- monoclinic ordered Cs<sub>1.5</sub>Na<sub>0.5</sub>NpTe<sub>3</sub> [C2/m, monoclinic]: r2SCAN+rVV10 band centre from the valence band top (filled shells, Te 5s) -9.71 eV, electrons per atom (filled shells, Te 5p) 4.7, band centre from the valence band top (filled shells, Te 5p) -1.15 eV
- K2NaAlBi2 [Ibam]: r2SCAN+rVV10 band centre from the valence band top (filled shells, Bi 6p) -1.32 eV